Simulation summary

When a neutral Cd vacancy (site 4 of 4) in Cd4Hg3Se2Te5 (space group P1) (supercell size: 28 atoms) is calculated with DFT-PBEsol, the calculated HOMO-LUMO energy gap ΔEHL is 0.000 eV. When Al substituting for Zn in ZnSb2 (space group P43212) (1 out of 8) is calculated with DFT-HSE06, the calculated HOMO-LUMO energy gap ΔEHL is 0.000 eV.